Formula; Space group; Functional; Minimum optical phonon frequency ω_min at the Γ point (imaginary modes negative) [cm^-1]
Zr3FeZn2; P4/mmm; r2SCAN; 75.37